Computed values

RbYSe2 in R-3m, on the lattice of RbScSe2 by r²SCAN -> calculated band gap 1.99 eV